First-principles data

Calculations on MgIn2Ge3O10 [Amm2, #38] with DFT-HSE06 yield a calculated bandgap of 2.40 eV.

With r²SCAN+U+rVV10, we obtain for Co6O7 [C2/m, #12] a calculated bandgap of 0.38 eV.

With DFT-HSE06, we obtain for Al3RuO6 [R32, #155] a calculated bandgap of 2.33 eV.

With DFT-HSE06, we obtain for Ca4NiHf3O12 [P-1, #2] a calculated bandgap of 2.30 eV.